Br2CaClPb2Sb [P4/mmm, tetragonal] by PBEsol (remark: without LO-TO splitting) => ω_max(Γ) 195 cm-1
MoSe3 [Pnma, orthorhombic] by r2SCAN+rVV10 (remark: without LO-TO splitting) => ω_max(Γ) 373 cm-1
Ge2Si2TaV [Amm2, orthorhombic] by PBEsol (remark: without LO-TO splitting) => ω_max(Γ) 331 cm-1
Ba2Y2Ag2SeS5 [Cm] by r2SCAN (remark: without LO-TO splitting) => ω_max(Γ) 281 cm-1
In2O8SnTe [Cmmm, orthorhombic], at 6 GPa by HSE06 (remark: without LO-TO splitting) => ω_max(Γ) 812 cm-1
CrW3 [Cmmm, orthorhombic] by SevenNet-l3i5 (machine-learned potential) (remark: without LO-TO splitting) => ω_max(Γ) 267 cm-1
Mn3Sn [Fm-3m] by MACE-MPA-0 (machine-learned potential) (remark: not the ground state; without LO-TO splitting) => ω_max(Γ) 203 cm-1
ordered Si0.5Ge0.375Sn0.125 [Pm, monoclinic] by r2SCAN (remark: without LO-TO splitting) => ω_max(Γ) 478 cm-1
CoInIrSc [F-43m, cubic] by PET-OMat-S (machine-learned potential) (remark: without LO-TO splitting) => ω_max(Γ) 240 cm-1
Au2NSr4 [I4/mmm, tetragonal] by PET-OMat-S (machine-learned potential) (remark: without LO-TO splitting) => ω_max(Γ) 289 cm-1
L12 AlPt3, -2.25% uniaxial strain along [111], other dimensions held by MACE-MPA-0 (machine-learned potential) (remark: without LO-TO splitting) => ω_max(Γ) 218 cm-1
GaZn2Zr [Fm-3m, cubic] by PET-OMat-S (machine-learned potential) (remark: without LO-TO splitting) => ω_max(Γ) 177 cm-1